Calculations on magnesium selenide (R3m) with LDA yield a computed E_g^dir of 2.539 eV. As measured, MgSe (zinc blende, F-43m) has a band gap of 4.05 eV (300 K).

Calculations on LiSrBi (P63/mmc) with SevenNet-l3i5+D3(BJ) (machine-learned potential) yield a cell volume per atom of 29 Å³ per atom.